Calculated properties

When gaseous SiMe(OH)2 (name: dihydroxo(methyl)silicon) is calculated with ωB97X-D3(BJ), the minimum hydroxo ligand spin population (Hirshfeld) is 0.08 and the maximum Hirshfeld spin population on a single hydroxo ligand is 0.10.